First-principles data

[SevenNet-0 (machine-learned potential)] Rb2IrCl2Br4 (space group I4/mmm, tetragonal): energy of formation = -1.2 eV per atom
[r²SCAN] cadmium mercury zinc sulfide (Cd2HgZnS4) (space group Cm, monoclinic): energy of formation = -0.7 eV per atom
[rMS-RPBEl] Ni2Rh2Al5Si3 (space group Fmm2) (remark: doubtful: it includes the strain energy of another functional's geometry): energy of formation = -0.5 eV per atom
[GGA-PBEsol] CoIr2Al2 (space group I4/mmm): energy of formation = -0.2 eV per atom
[GGA-PBEsol] CoPtNi2Al4 (space group P4mm): energy of formation = -0.7 eV per atom
[PET-OMat-S (machine-learned potential)] PtZn3 intermetallic (space group I4/mmm, tetragonal): energy of formation = -0.4 eV per atom
[GGA-PBEsol] W3MoCu2Ru10 intermetallic (space group P4/mmm, tetragonal): energy of formation = 0.1 eV per atom
[WC] SrAu2 intermetallic (space group P6/mmm, hexagonal) (remark: doubtful: it includes the strain energy of another functional's geometry): energy of formation = -0.7 eV per atom
[PET-MAD-S 1.6 (machine-learned potential)] SnHgSe2 (space group I-42d): energy of formation = -0.2 eV per atom
[rev-vdW-DF2] NbSn2SSe5 (space group P3m1): energy of formation = -0.5 eV per atom
[PET-MAD-S 1.6 (machine-learned potential)] HfRh6Au2 intermetallic (space group Immm, orthorhombic): energy of formation = -0.3 eV per atom
[r²SCAN] Ga2B3As3Sb2 (space group Imm2): energy of formation = 0.1 eV per atom
[r²SCAN] Li2CdIn (space group F-43m): energy of formation = -0.4 eV per atom
[r²SCAN] ordered Cd0.375Hg0.625Te (space group R3m, rhombohedral): energy of formation = -0.3 eV per atom
[PET-OMat-S (machine-learned potential)] CoNi2Al3 intermetallic (space group P-3m1, trigonal): energy of formation = -0.6 eV per atom
[vdW-DF-C09] thallium titanium selenide (TlTiSe2) (space group C2/c, monoclinic) (remark: doubtful: it includes the strain energy of another functional's geometry): energy of formation = -0.8 eV per atom
[GGA-PBEsol] gallium aluminum phosphide (Ga2AlP3) (space group C222, orthorhombic): energy of formation = -0.5 eV per atom
[GGA-PBEsol] TaFe2Al (space group P4/mmm): energy of formation = -0.4 eV per atom
[DFT-LDA] silver mercury gallium sulfide (AgHg2GaS4) (space group I-42m, tetragonal): energy of formation = -0.5 eV per atom
[r²SCAN] tungsten aluminum selenide (WAlSe4) (space group Cmmm, orthorhombic): energy of formation = -0.4 eV per atom
[r²SCAN] ordered NbSe0.75S1.25 (space group Cm, monoclinic), ordered, space group Cm, 50% unlike pairs (remark: doubtful: it includes the strain energy of another functional's geometry): energy of formation = -1.1 eV per atom
[r²SCAN] indium titanium tin oxide (In3TiSn2O6) (space group C2/m, monoclinic), ordered, space group C2/m, 56% unlike pairs: energy of formation = -1.5 eV per atom
[optB88-vdW] Sc2SbS (space group R-3m, rhombohedral): energy of formation = -1.5 eV per atom
[PET-OMat-S (machine-learned potential)] FeCu2Al4 intermetallic (space group R-3m, rhombohedral), ordered, space group R-3m, 50% unlike pairs: energy of formation = -0.2 eV per atom
[MS-B86bl] titanium niobium antimonide (Ti2NbSb) (space group P4/mmm, tetragonal): energy of formation = -0.4 eV per atom
[MACE-MPA-0 (machine-learned potential)] Lu2C2N4O (space group C2/c, monoclinic): energy of formation = -1.3 eV per atom
[SevenNet-0 (machine-learned potential)] copper silver aluminum oxide (Cu3AgAl4O8) (space group R-3m, rhombohedral): energy of formation = -2.1 eV per atom
[GGA-PBEsol] neptunium telluride (NpTe2) (space group P4/nmm, tetragonal): energy of formation = -0.5 eV per atom
[GGA-PBEsol] Mn3CoPtNi intermetallic (space group P4mm, tetragonal): energy of formation = 0.0 eV per atom
[HSE] NiW intermetallic (space group Pm-3m, cubic) (remark: doubtful: it includes the strain energy of another functional's geometry): energy of formation = 0.5 eV per atom
[vdW-DF-C09] BaMg2Au2 (space group I4/mmm): energy of formation = -0.6 eV per atom
[r²SCAN+D3(BJ)] wurtzite InSb (space group P63mc) (remark: doubtful: it includes the strain energy of another functional's geometry): energy of formation = -0.2 eV per atom [experimental value: InSb (cubic, F-43m): formation enthalpy = -30.5 kJ/mol (298 K)]